Within r2SCAN, Sr₇Y₆SF₃₀ (#148) is found to have an average on-site force constant of Sr of 117 N/m, an average on-site force constant of Y of 245 N/m, an average on-site force constant of S of 128 N/m and an average on-site force constant of F of 96 N/m.

Within r2SCAN+U, BiCo2BP2O10 (P21/m) (at 300 K) is found to have an intragrain lattice thermal conductivity along a for a grain size of 100 nm of 2.2 W/m·K, a phonon thermal conductivity in the b direction inside one 100 nm grain of 2.5 W/m·K and a κL along c in a single 100 nm grain of 2.5 W/m·K.

Within r2SCAN+rVV10, the magnesium manganese gallium selenide MgMnGa₄Se₈ (#81) (at 600 K) is found to have an a-axis phonon thermal conductivity κph of 2.5 W/m·K, a lattice thermal conductivity along [010] of 2.5 W/m·K and a c-axis phonon thermal conductivity kph of 3.4 W/m·K.

Within r2SCAN+rVV10, NbP₂S₆ (#1) is found to have an average on-site force constant of Nb of 189 N/m, an average on-site force constant of P of 364 N/m and an average on-site force constant of S of 151 N/m.

the bismuth gallium telluride BiGaTe (#8) was studied in r2SCAN+rVV10 and r2SCAN (remark: signs depend on the cell's orientation), where its piezoelectric polarisation per unit strain, e11 equals 0.32 C/m², its piezoelectric polarisation per unit strain, e12 equals -0.06 C/m², its piezoelectric polarisation per unit strain, e13 equals 0.04 C/m², its piezoelectric polarisation per unit strain, e15 equals 0.04 C/m², its piezoelectric polarisation per unit strain, e24 equals 0.13 C/m² and its piezoelectric polarisation per unit strain, e26 equals 0.05 C/m².

the V-Fe-Ru-Al compound VFeRuAl (#216) was studied in r2SCAN, where its phonon free energy at 50 K equals 49 meV per atom, its phonon free energy at 100 K equals 48 meV per atom, its phonon free energy at 200 K equals 38 meV per atom, its phonon free energy at 298 K equals 20 meV per atom, its phonon free energy at 600 K equals -77 meV per atom and its phonon free energy at 1000 K equals -263 meV per atom.

the copper indium aluminum telluride Cu₂InAlTe₄ (#82) was studied in r2SCAN+rVV10 and r2SCAN, where its highest thickness-shear piezoelectric coupling K² equals 0.0 %, its thin-film piezo coefficient e31f (max.) equals 0.05 C/m² and its maximum harvesting FOM (e31,f)²/(ε_0ε_r) equals 0 GPa.

Within HSE06 + spin-orbit coupling, holes in GaAl3Sb4 (P-43m) is found to have a Seebeck coefficient S at T = 600 K and doping concentration 1e+18 cm⁻³ of 519 μV/K, a Seebeck coefficient S at T = 600 K and doping concentration 1e+19 cm⁻³ of 324 μV/K, a Seebeck coefficient S at T = 600 K and doping concentration 1e+20 cm⁻³ of 150 μV/K and a Seebeck coefficient S at T = 600 K and doping concentration 1e+21 cm⁻³ of 52 μV/K.

Within r2SCAN and r2SCAN+rVV10, the barium strontium calcium telluride BaSr₂CaTe₄ (#10) is found to have a static dielectric constant ε0 of 11.4.

Within r2SCAN, the magnesium hafnium nitride MgHfN₂ (#62) is found to have an average energy of the polar longitudinal-optic modes of 78 meV.

Zn₃B₇O₁₃F boracite (at 600 K) was studied in r2SCAN, where its median mean free path of heat carriers equals 27 nm, its median velocity of the phonons responsible for heat conduction equals 4.4 km/s and its median heat-carrier lifetime equals 4.9 ps.

Within r2SCAN+U+rVV10 and HSE06, C₆H₁₂K₂MnN₈O₁₆ (#2) is found to have a wavenumber of the most intense infrared band of 3108 cm⁻¹, an intensity of the strongest IR band of 6908 km/mol, an infrared intensity sum of 38675 km/mol and a largest ωLO among the polar modes of 3749 cm⁻¹.

Holes in 4H-AlN was studied in r2SCAN + spin-orbit coupling, where its maximum PF/τ at 300 K equals 15 ×10¹⁰ W/(m K² s), its maximum PF/τ at 600 K equals 38 ×10¹⁰ W/(m K² s) and its maximum PF/τ at 900 K equals 60 ×10¹⁰ W/(m K² s).

Within r2SCAN + spin-orbit coupling, rhombohedral BaBiO₃ (#148) (remark: The undoped crystal's own electrons and holes change the coefficient by 10 μV/K or more up to 10¹⁸ per cm³ at 300 K, up to 10²⁰ at 600 K and up to 10²⁰ at 900 K, and the second set's often at heavier doping and lower temperature too. Those values, of which some even have their sign reversed, hang on the gap, and on giving electrons and holes the same relaxation time. r2SCAN usually makes a gap too narrow. HSE06 gives these bands a gap of 0.67 eV) is found to have an intrinsic a-axis thermopower at 300 K of -187 μV/K, an intrinsic a-axis thermopower at 600 K of -98 μV/K, an intrinsic a-axis thermopower at 900 K of -74 μV/K, an intrinsic Seebeck coefficient along the c axis at 300 K of -108 μV/K, an intrinsic Seebeck coefficient along the c axis at 600 K of -50 μV/K and an intrinsic Seebeck coefficient along the c axis at 900 K of -42 μV/K.

Electrons in BaP4Te2 (Pnma) was studied in r2SCAN + spin-orbit coupling, where its peak τ-scaled power factor σS²/τ at 300 K under the constraint abs(S) ≥ 100 μV K⁻¹ equals 4.1 ×10¹⁰ W/(m K² s).

La₂O₂Se (#164) was studied in r2SCAN, where its percent a-axis strain at 1% volumetric strain equals 0.35 and its percent c-axis strain at 1% volumetric strain equals 0.30.

Within r2SCAN + spin-orbit coupling, CaSn4Te5 (I4/mmm) (remark: The undoped crystal's own electrons and holes change the coefficient by 10 μV/K or more up to 10¹⁹ per cm³ at 600 K and up to 10¹⁹ at 900 K, and the second set's often at heavier doping and lower temperature too. Those values hang on the gap, and on giving electrons and holes the same relaxation time. r2SCAN usually makes a gap too narrow. HSE06 gives these bands a gap of 0.32 eV) is found to have an undoped electrical conductivity over relaxation time along the a axis at 300 K of 0.074 ×10¹⁸ per Ω m s, an undoped electrical conductivity over relaxation time along the a axis at 600 K of 1.3 ×10¹⁸ per Ω m s, an undoped electrical conductivity over relaxation time along the a axis at 900 K of 4.6 ×10¹⁸ per Ω m s, a c-axis electrical conductivity per relaxation time σ/τ of the undoped material at 300 K of 0.015 ×10¹⁸ per Ω m s, a c-axis electrical conductivity per relaxation time σ/τ of the undoped material at 600 K of 0.25 ×10¹⁸ per Ω m s and a c-axis electrical conductivity per relaxation time σ/τ of the undoped material at 900 K of 1.1 ×10¹⁸ per Ω m s.

Within r2SCAN+rVV10, BaSi2As2 (P42mc) (at 600 K) is found to have an a-axis phonon thermal conductivity κph of 1.4 W/m·K, a lattice thermal conductivity along [010] of 1.4 W/m·K and a c-axis phonon thermal conductivity kph of 1.3 W/m·K.

KPrO2 (R-3m) was studied in r2SCAN, where its one-dimensional rms displacement of K atoms at 298 K equals 0.118 Å, its one-dimensional rms displacement of Pr atoms at 298 K equals 0.074 Å and its one-dimensional rms displacement of O atoms at 298 K equals 0.088 Å.

Within r2SCAN+U, the zinc manganese tin fluoride ZnMnSnF₆ (#163) is found to have a V/N of 14.5 Å³/atom.

Within r2SCAN, bcc Fe (#229) is found to have an average linear thermal expansion coefficient at 1000 K of 13.3 ×10⁻⁶ K⁻¹ and an average linear thermal expansion coefficient at 1300 K of 13.5 ×10⁻⁶ K⁻¹.

Within r2SCAN + spin-orbit coupling, electrons in Ba₂Se₃S (#1) (remark: The undoped crystal's own electrons and holes change the coefficient by 10 μV/K or more up to 10¹⁸ per cm³ at 900 K, and the second set's often at heavier doping and lower temperature too. Those values hang on the gap, and on giving electrons and holes the same relaxation time. r2SCAN usually makes a gap too narrow. HSE06 gives these bands a gap of 1.67 eV) is found to have a Seebeck coefficient S at T = 900 K and doping concentration 1e+18 cm⁻³ of -653 μV/K, a Seebeck coefficient S at T = 900 K and doping concentration 1e+19 cm⁻³ of -497 μV/K, a Seebeck coefficient S at T = 900 K and doping concentration 1e+20 cm⁻³ of -299 μV/K and a Seebeck coefficient S at T = 900 K and doping concentration 1e+21 cm⁻³ of -107 μV/K.

The Zr 3d5/2 core level of ZrSn2 (Fddd) was studied in HSE06, where its binding energy below the Fermi energy equals 178.28 eV.

Within r2SCAN, the strontium aluminum iridium oxide Sr₆AlIr₂O₁₂ (#12) is found to have a magnetic moment of 0.14 μB/atom.

Electrons in strontium carbide Sr₂C₃ (#43) was studied in r2SCAN + spin-orbit coupling (remark: The undoped crystal's own electrons and holes change the coefficient by 10 μV/K or more up to 10¹⁸ per cm³ at 900 K, and the second set's often at heavier doping and lower temperature too. Those values hang on the gap, and on giving electrons and holes the same relaxation time. r2SCAN usually makes a gap too narrow. HSE06 gives these bands a gap of 1.70 eV), where its Seebeck coefficient S at T = 600 K and doping concentration 1e+18 cm⁻³ equals -718 μV/K, its Seebeck coefficient S at T = 600 K and doping concentration 1e+19 cm⁻³ equals -520 μV/K, its Seebeck coefficient S at T = 600 K and doping concentration 1e+20 cm⁻³ equals -322 μV/K and its Seebeck coefficient S at T = 600 K and doping concentration 1e+21 cm⁻³ equals -130 μV/K.

CaCuScSeS₂ (#63) was studied in r2SCAN, where its electron–LO-phonon coupling constant αe equals 1.80, its polaron binding energy E_pol (electron) equals 64 meV, its electron-polaron mass m_pol equals 1.4 mₑ, its hole Fröhlich coupling constant equals 1.58, its polaron binding energy Ep (holes) equals 57 meV and its average energy of the polar longitudinal-optic modes equals 35 meV.

MgGaAlTe₃Se (#1) was studied in r2SCAN+rVV10 and r2SCAN, where its highest thickness-shear piezoelectric coupling K² equals 0.8 %, its thin-film piezo coefficient e31f (max.) equals 0.15 C/m² and its maximum harvesting FOM (e31,f)²/(ε_0ε_r) equals 0.26 GPa.

Within r2SCAN + spin-orbit coupling, electrons in Al2S3 (I41/amd) is found to have a maximum PF/τ at 300 K of 6.7 ×10¹⁰ W/(m K² s), a maximum PF/τ at 600 K of 20 ×10¹⁰ W/(m K² s) and a maximum PF/τ at 900 K of 35 ×10¹⁰ W/(m K² s).

Within r2SCAN, the niobium arsenide NbAs (#187) is found to have a percent a-axis strain at 1% volumetric strain of 0.43 and a percent c-axis strain at 1% volumetric strain of 0.14.

Within HSE06 + spin-orbit coupling, the lanthanum indium selenide LaInSe₂ (#38) is found to have a 300 K intrinsic carrier concentration of 3.1e+16 per cm³, a 600 K intrinsic carrier concentration of 1.9e+18 per cm³ and a 900 K intrinsic carrier concentration of 9.3e+18 per cm³.

Ba3BiO (Pm-3m) was studied in r2SCAN+rVV10 (remark: without LO-TO splitting), where its highest Γ-point phonon frequency equals 215 cm⁻¹.

Within r2SCAN, the cesium lithium titanium oxide Cs₂Li₂TiO₄ (#2) is found to have a phonon free energy at 50 K of 58 meV per atom, a phonon free energy at 100 K of 54 meV per atom, a phonon free energy at 200 K of 39 meV per atom, a phonon free energy at 298 K of 16 meV per atom, a phonon free energy at 600 K of -91 meV per atom and a phonon free energy at 1000 K of -289 meV per atom.